Simulation summary

* VSSe [Cm], no spin: vdW-DF2 calculated band gap 0.00 eV
* MgNiO2 [Pmmm]: PET-OMat-S (machine-learned potential) bulk modulus B0 160 GPa
* Ir4Co [R-3m]: MACE-MPA-0 (machine-learned potential) stiffness matrix element C44 165.8 GPa, ν (Hill average) 0.274, vL (polycrystal) 5.580 km/s, transverse acoustic velocity vT in polycrystalline form 3.114 km/s, Debye temperature (elastic) 429.1 K
* Co3Au3Ag2 [Pm], on the lattice of Co3Au3In2: r2SCAN meta-GGA density of states within about 0.4 eV of the Fermi energy 0.520 states/eV per atom, largest on-site spin moment 2.095 Bohr magnetons
* C6FI2N3O6 [C2], +2% uniaxial strain along [001], other dimensions held: HSE06+D3 calculated min. direct gap 3.274 eV, strain energy per atom 0.043 meV per atom, uniaxial tensile stress (negative in compression) 0.414 GPa
* Ca3HfTiMnO9 [P3m1]: PBEsol+SOC largest on-site spin moment 2.623 Bohr magnetons, largest absolute orbital contribution to an atom's magnetic moment 0.025 Bohr magnetons
* Ti5TaSiC3 [P3m1]: r2SCAN meta-GGA density of states within about 0.2 eV of the Fermi energy 0.643 states/eV per atom
* Mn5Co3PtNi [P4mm]: DFT (PBEsol) atomic volume 12.0 Å³ per atom
* Cs2NaCoC6N6 [Fm-3m], +1.2% biaxial strain in the (001) plane: r2SCAN meta-GGA (remark: doubtful) hole effective mass (harmonic mean over directions) 4.734 m0
* AgHgF5 [Immm]: r2SCAN meta-GGA density of states within about 0.2 eV of the Fermi energy 0.383 states/eV per atom
* CoCuAl [Imma]: DFT (PBEsol) total magnetic moment per atom 0.29 μB per atom
* Sc4CoPd2Zn [R-3m]: optPBE-vdW density of states within about 0.2 eV of the Fermi energy 0.684 states/eV per atom
* VS [Pnma], -2.4% biaxial strain in the (010) plane: r2SCAN meta-GGA (remark: doubtful) strain energy per atom 15.86 meV per atom
* ordered Mg0.25Cd0.75Te [P-4m2]: HSE06 hybrid DFT conduction-band effective mass 0.13 m0
* SiP2O6F2 [P-3], +1.5% biaxial strain in the (0001) plane: HLE16 calculated band gap 7.02 eV
* Au3VS3Te [R3m]: DFT-LDA atomic volume 24.2 Å³ per atom
* lithium orthoniobate [I-42m]: r2SCAN-L (remark: doubtful) conduction-band effective mass 3.13 m0
* MgMnCoPt [F-43m]: MACE-MPA-0 (machine-learned potential) vL (polycrystal) 4.666 km/s, transverse acoustic velocity vT in polycrystalline form 2.279 km/s, Debye temperature (elastic) 315.8 K
* In2GaAlN4 [Amm2], +1% uniaxial strain along [100], other dimensions held: revTPSS strain energy per atom 0.868 meV per atom, uniaxial tensile stress (negative in compression) 2.715 GPa
* PtCoGeSi [P4mm]: HSE06 hybrid DFT (remark: doubtful: a missing or small moment may come from starting with too little spin, or none) stiffness matrix element C13 168.1 GPa, stiffness matrix element C33 301.1 GPa, stiffness matrix element C44 98.56 GPa
* Fe7Mn [Cmmm]: DFT (PBEsol) atomic volume 10.8 Å³ per atom
* CdHgSSe [P3m1], -1.6% biaxial strain in the (0001) plane: TPSS strain energy per atom 3.599 meV per atom, mean in-plane stress σ∥ (positive = tensile) -1.257 GPa
* Cs2AuBi [Cmcm]: HSE06 hybrid DFT (remark: doubtful: it includes the strain energy of another functional's geometry) formation energy from the elements -0.48 eV atom⁻¹
* Mg2CdZnS4 [P3m1], P3m1 order with 30% unlike pairs: PET-OMAD-S (machine-learned potential) atomic volume 22.2 Å³ per atom
* BaSrLi2P2 [P-3m1]: DFT-LDA atomic volume 22.5 Å³ per atom
* La2Mn2Al2C [C2/m]: MACE-MPA-0 (machine-learned potential) formation energy from the elements -0.27 eV atom⁻¹
* SrPd2ZnAl [I-4m2]: DFT-LDA density of states within about 0.2 eV of the Fermi energy 0.419 states/eV per atom
* orthorhombic beryllium silicon nitride, -1.5% biaxial strain in the (010) plane, other dimensions held: HSE06 hybrid DFT calculated min. direct gap 6.693 eV, hole effective mass (harmonic mean over directions) 0.719 m0, strain energy per atom 7.631 meV per atom, mean in-plane stress σ∥ (positive = tensile) -9.862 GPa
* ZrTaNi2Si4 [P4mm]: r2SCAN meta-GGA formation energy from the elements -0.59 eV atom⁻¹
* Mg3Y4Ga [P4/mmm], +4.5% biaxial strain in the (001) plane: r2SCAN meta-GGA density of states within about 0.2 eV of the Fermi energy 0.931 states/eV per atom, strain energy per atom 21.00 meV per atom, mean in-plane stress σ∥ (positive = tensile) 2.783 GPa
* Cs3RhF6 [C2/m]: TM calculated min. direct gap 2.589 eV
* Mg5S3Te2 [Immm]: DFT (PBEsol) GH 42.03 GPa, VRH Young's modulus 103.1 GPa, ν (Hill average) 0.227, vL (polycrystal) 5.599 km/s, transverse acoustic velocity vT in polycrystalline form 3.328 km/s